First-principles data

K2 O6 Te1 Ti1 (space group R3)
functional: PBE
enthalpy of formation: -1.92 eV per atom